Simulation summary

HSE06 predicts that Ge2 Hf2 Ni4 Si2 Zr1 [Immm, #71] has a theoretical VBM–CBM gap of 0.00 eV.
HSE06 gives Al6 Sc1 Y2 Zn6 [Fmmm, #69] (+2.4% uniaxial strain along [001]) a theoretical VBM–CBM gap of 0.00 eV.
PBEsol gives O8 S1 Se1 Te2 [Cm, #8] (-2.4% uniaxial strain along [100]) a theoretical VBM–CBM gap of 2.71 eV.
PBEsol gives C1 Si1 [P-4m2, #115] a theoretical VBM–CBM gap of 0.00 eV. When C1 Si1 (phase not stated) is measured, the band gap is 2.86 eV (single crystal, 300 K, optical absorption).
B1WC gives Ag1 Cd2 In1 Se4 [Cm, #8] a theoretical VBM–CBM gap of 0.69 eV.
PBEsol predicts that Co1 Ir1 Zr2 [R-3m, #166] has a theoretical VBM–CBM gap of 0.00 eV.
r2SCAN gives C1 Si4 [Imm2, #44] (+3% biaxial strain in the (001) plane) a theoretical VBM–CBM gap of 0.00 eV. Experimentally, Si0.8C0.2 (alloy, amorphous) has a band gap of 2.0 eV (film, plasma-deposited from SiH4 and C2H4).
sX-LDA predicts that Ge1 In2 S1 [Pmn2_1, #31] (at 6 GPa) has a theoretical VBM–CBM gap of 0.00 eV.
evGW0@r2SCAN predicts that Ga1 Ni2 O6 Sb1 [R3, #146] has a theoretical VBM–CBM gap of 3.03 eV.
HSE06 predicts that Co1 Hf4 Ni3 Si4 [Pmm2, #25] (on the lattice of V4CoNi3Si4) has a theoretical VBM–CBM gap of 0.00 eV.
PBEsol+D3(BJ) gives C2 Cl16 Si6 [P-1, #2] (at 4.5 GPa) a theoretical VBM–CBM gap of 4.26 eV.
TASK predicts that Ir2 Si2 Sr1 [I4/mmm, #139] (-3% uniaxial strain along [100]) has a theoretical VBM–CBM gap of 0.00 eV.
r2SCAN gives Pb5MgSe3Te3 [P3m1] (-3% biaxial strain in the (11-20) plane) a theoretical VBM–CBM gap of 0.54 eV.
HSE06 gives Cd2ZnSSe2 [Cmc21] a theoretical VBM–CBM gap of 1.99 eV.
HSE06 predicts that Ni1 Rh1 Ru4 [P3m1, #156] (at 2.5 GPa) has a theoretical VBM–CBM gap of 0.00 eV.
HSEsol+SOC gives Pb2ZrTaO6 [Fm-3m] a theoretical VBM–CBM gap of 0.00 eV.
AM05 gives Co3 Mo3 Ru2 [Pmm2, #25] a theoretical VBM–CBM gap of 0.00 eV.
LDA (VWN) predicts that Ga1 In1 Li2 S4 [I-42m, #121] has a theoretical VBM–CBM gap of 1.84 eV.
HSE06 gives Al1 Cu2 In1 O4 [P2/m, #10] a theoretical VBM–CBM gap of 2.52 eV.
PBEsol gives In1 Mo3 O9 [P6mm, #183] (+3.6% uniaxial strain along [0001], other dimensions held) a theoretical VBM–CBM gap of 0.00 eV.
PBEsol predicts that As1 In4 P1 Sb2 [I-4, #82] (+1.5% shear strain between [001] and [110]) has a theoretical VBM–CBM gap of 0.00 eV.
AM05 predicts that La1 Li5 [F-43m, #216] has a theoretical VBM–CBM gap of 0.00 eV.
HSE06 predicts that Mn1 Nb2 Te4 [C2/m, #12] (spins 120° spiral) has a theoretical VBM–CBM gap of 0.00 eV.
r2SCAN+rVV10+SOC predicts that Ge2 H7 N1 S1 [Cc, #9] has a theoretical VBM–CBM gap of 3.15 eV.